DFT results

## Pt5ZnP (P4/mmm), at 10 GPa
OFR2 results
V/N: 14 Å³/atom

## MgTiPt6 (P4/mmm)
PBEsol results
enthalpy of formation: -0.8 eV/atom

## Pb7STe6 (C2/m), +1% biaxial strain in the (001) plane
GFN1-xTB (tight binding) results
V/N: 29 Å³/atom

## ordered Hf0.8Zr0.2SSe (P3m1)
r2SCAN+D3(BJ) results
CBM effective mass: 0.69 m0